First-principles data

With DFT (r2SCAN), we obtain for Cd3In2SiO8 in Cm a me* of 0.18 m_0.
With DFT-LDA, we obtain for cubic perovskite yttrium orthoaluminate a hole effective mass (harmonic mean over directions) of 0.720 m_0, a Hill shear modulus of 162.0 GPa, an E_Hill of 392.9 GPa, a second-order elastic constant C11 of 428.3 GPa and a second-order elastic constant C12 of 127.8 GPa.
Calculations on a freestanding sheet of tungsten disulfide (-2% biaxial strain in its plane) with CHGNet 0.3.0 (machine-learned potential) yield a strain energy of 7.291 meV atom⁻¹ and a mean normal membrane stress (tension positive) of -1.995 N/m.
Experiment gives unstrained LiCl (rock salt, Fm-3m) a band gap of 9.4 eV (mostly low-temperature values). Calculations on rock-salt lithium chloride in Fm-3m, No. 225 (+1% uniaxial strain along [111]) with DFT (PBEsol) yield a calculated lowest direct band-gap energy E_dir of 6.111 eV.